| Formula | Symmetry | lab value | Method | Computed band gap E_g [eV] |
|---|---|---|---|---|
| ZnTa2O6 | P321 | ZnTa2O6 (Pbcn): band gap = 4.36 eV | HSE | 4.80 |
| K2Tl2S3 | C2/m | - | HSE | 1.02 |
| ScPu2Cl6 | C2/m | - | HSE | 0.41 |
| BiFe(AsO4)2 | I-4m2 | - | HSE | 1.62 |
| VBr2Cl | Cmcm | - | HSE | 2.63 |
| Sr3Ce2ThBi6 | C2/m | - | HSE | 0.00 |
| NaCeS2 | R-3m | - | HSE | 2.91 |
| KCaScCl6 | P-31c | - | HSE | 5.82 |